First-principles data

We ran r2SCAN on the (001) surface of PdAuBi3 (Pm) (slab: large) and found that its adsorption energy of H by r2SCAN is 0.28 eV, its adsorption energy of CO by r2SCAN is -0.75 eV and its adsorption energy of H less that of CO by r2SCAN is 1.03 eV.
When cubic K2NaCrF6 (Fm-3m) is calculated with r2SCAN+U, the formation energy is -3.15 eV/atom.